Calculated properties

When Mg4Al3Ru(HPO4)4(PO4)4·8H2O (space group #1) is calculated with DFT-r2SCAN, the bulk modulus is 45 GPa. We ran r2SCAN+rVV10 on the (101) surface plane of Pb15MnS48 (space group #1) and found that its surface energy is 0.28 J/m2.